Simulation summary

Compound; Symmetry; Method; Result
PbZr3O8; I-42m; DFT (r2SCAN); "electron density-of-states effective mass 0.96 m0; electron effective density of states (Nc) at 300 K 2.4e+19 cm^-3; energy of the next conduction band above the lowest one 2.34 eV; effective mass of holes 4.0 m0; DOS effective mass m*_DOS (holes) 5.3 m0; effective DOS Nv (T = 300 K) 3.1e+20 cm^-3"
RhGaSn; F-43m; DFT (r2SCAN); "reflectivity at 450 nm 46 %; reflectivity at 550 nm 41 %; reflectivity at 633 nm 46 %; reflectivity at 650 nm 52 %"
BaCdGaF7; C2/c; DFT (r2SCAN); calculated smallest direct gap 5.46 eV
K3Pu(PO4)2; P21/m; DFT (r2SCAN); "splitting between the top valence band and the next same-spin band 0.00 eV; energy distance to the opposite-spin VBM 2.87 eV"
Sc5AsTe5; C2/m; r²SCAN+rVV10; "imaginary part of the dielectric constant due to interband transitions at 3 eV 10; imaginary part of the dielectric constant due to interband transitions at 5 eV 7.6"
Mo3Cr3C; Fd-3m; DFT (r2SCAN); atomic volume 12.6 Å³/atom
YBi3O6; R-3; GW (G0W0@r²SCAN); calculated bandgap energy 3.82 eV
Ca2Ni3RuAs4; P-4m2; DFT (r2SCAN); "Drude plasma energy ħΩ_p 3.72 eV; vF,rms 4.09 ×10⁵ m/s; bulk resistivity × electron mean free path 16.0 ×10⁻¹⁶ Ω m²; min. plasma freq. 2.19 eV; maximum Drude plasma frequency 4.29 eV; ρλ product along the best axis 12.0 ×10⁻¹⁶ Ω m²"